DFT results

At the PBEsol ΔSCF on r2SCAN+rVV10 geometries level, a surface W atom (bonded to 10 W, and to 2 C of the adsorbate; level with the adsorbate-free surface's top heavy atom) beside intact adsorbed W(CO)6 on clean (110) surface of tungsten (adsorption density 0.88 nm⁻²) (remark: its lab check passed, but had no case like this; partly dissociated, with a bond stretched by over 18%; at best metastable, as a reacted form is lower) shows an E_B(W 4f7/2) (E_F = 0, calibrated to one experimental line) of 31.08 eV and a W 4f7/2 relative binding energy (substrate line set to zero) of -0.31 eV.